Simulation summary

Cs2NaAu3F12 [R-3] by r2SCAN meta-GGA -> average volume per atom 18.0 A^3/atom
sodium tetraiodoaluminate [#62] by r²SCAN with spin–orbit coupling -> valence-band spin-splitting energy 0.00 meV, valence-band spin-splitting strength αv 0.00 eV Å, spin splitting of the conduction band 0.00 meV, spin-splitting strength α in the conduction band 0.00 eV Å
C8H6O5Zn [C2/c] by r²SCAN+rVV10 -> density of states effective mass for electrons 15 m_e, effective density of states in the conduction band at room temperature 1.5e+21 cm⁻³, energy separation between the two lowest conduction bands 0.00 eV, hole effective mass mp* 2.1 m_e, DOS effective mass m*_DOS (holes) 3.5 m_e, effective density of states in the valence band at room temperature 1.7e+20 cm⁻³
B4InLiO10Sr2 [#14] by r²SCAN shifted to the HSE06 gap -> refractive index in the long-wavelength limit 1.68, ε∞ 2.83, refractive index at a wavelength of 589 nm 1.70, long-wavelength birefringence 0.076, optical anisotropy Δn (589 nm) 0.079, νd 65
BaHf2O7Zn2 [#139] by r2SCAN meta-GGA -> mean atoms-in-molecules (AIM) basin volume for Ba 22.3 Å³, mean atoms-in-molecules (AIM) basin volume for Zn 9.0 Å³, mean atoms-in-molecules (AIM) basin volume for Hf 9.7 Å³, mean atoms-in-molecules (AIM) basin volume for O 13.3 Å³
Fe3P8Pd [#10] by r2SCAN meta-GGA -> C44 97.9 GPa, C55 170 GPa, C66 176 GPa, C15 -10.3 GPa, C25 -12.5 GPa, C35 9.7 GPa
MnTe2Ti6 [#189] by r2SCAN meta-GGA -> Drude plasma frequency 2.23 eV, root-mean-square Fermi velocity 2.26 ×10⁵ m/s, λ × ρ0 23.7 ×10⁻¹⁶ Ω m², smallest principal plasma frequency 1.54 eV, largest principal value of ωp 3.19 eV, ρλ product along the best axis 12.2 ×10⁻¹⁶ Ω m²
Br2ClHgK [#11] by r²SCAN+rVV10 -> calculated band gap Eg 2.62 eV
BaPdSi2 [Pmmn] by r2SCAN meta-GGA -> mean atoms-in-molecules (AIM) basin volume for Ba 28.3 Å³, mean atoms-in-molecules (AIM) basin volume for Pd 22.6 Å³, mean atoms-in-molecules (AIM) basin volume for Si 20.2 Å³
CGeNaO7P [#11] by r2SCAN meta-GGA -> energy separation between the two highest valence bands 0.00 eV
AuLa2Pd2 [#65] by r2SCAN meta-GGA -> La 5d orbital occupancy per atom 2.1, centroid of the occupied La 5d PDOS (EF = 0) -2.50 eV, La 4f orbital occupancy per atom 0.2, centroid of the occupied La 4f PDOS (EF = 0) -2.43 eV, Pd 4d orbital occupancy per atom 9.2, centroid of the occupied Pd 4d PDOS (EF = 0) -3.32 eV
AsCu14Zn [#38] by r2SCAN meta-GGA -> As 4p orbital occupancy per atom 4.1, centroid of the occupied As 4p PDOS (EF = 0) -5.08 eV
RbTlHg2F8 [P2/m] by r2SCAN meta-GGA -> mean atoms-in-molecules (AIM) basin volume for Rb 23.6 Å³, mean atoms-in-molecules (AIM) basin volume for Tl 15.1 Å³, mean atoms-in-molecules (AIM) basin volume for Hg 20.0 Å³, mean atoms-in-molecules (AIM) basin volume for F 14.4 Å³
FeO6Sr2Te [#2] by r²SCAN+U -> CBM effective mass 0.44 m_e
Co2Nb8RhSb4 [#121] by r2SCAN meta-GGA -> principal EFG component Vzz at the Nb site 5.95 ×10²¹ V/m², Nb-site field-gradient asymmetry parameter 0.73, Nb quadrupolar coupling magnitude 46.0 MHz, highest ν_NQR(Nb) 7.33 MHz, principal EFG component Vzz at the Co site 0.76 ×10²¹ V/m², Co-site field-gradient asymmetry parameter 0.47
Cl7Cs3P [#127] by r²SCAN+rVV10 -> distance to the convex hull 34 meV/atom, E_coh per atom 3.01 eV/atom, mass density 3.31 g/cm3
Pd6Zn [#166] by r2SCAN meta-GGA -> E_form -0.14 eV/atom
SiSe2 [P21/c] by r²SCAN+rVV10 -> C11 22.4 GPa, C12 11.4 GPa, C13 4.4 GPa, C22 24.0 GPa, C23 14.7 GPa, C33 62.6 GPa
Tl5CmS4 [C2/m] by HSE06 hybrid DFT -> calculated band gap Eg 0.92 eV
Na3NpSc2Se6 [#12] by r²SCAN shifted to the HSE06 gap -> index of refraction at 589 nm for light polarized perpendicular to the ab-plane 2.47, refractive index along the a axis at 589 nm 3.02, refractive index for 589 nm light polarised parallel to the b-axis 3.37
Pd6PtZn [P4/mmm] by r2SCAN meta-GGA -> E_form -0.18 eV/atom
Ag3Al2Au4 [#12] by r2SCAN meta-GGA -> calculated band gap Eg 0.00 eV
GeLa2Ni4P3 [#99] by r2SCAN meta-GGA -> mean atoms-in-molecules (AIM) basin volume for La 19.8 Å³, mean atoms-in-molecules (AIM) basin volume for Ni 12.3 Å³, mean atoms-in-molecules (AIM) basin volume for Ge 17.4 Å³, mean atoms-in-molecules (AIM) basin volume for P 17.7 Å³
CuFe2MnN [#123] by r2SCAN meta-GGA -> E_form -0.11 eV/atom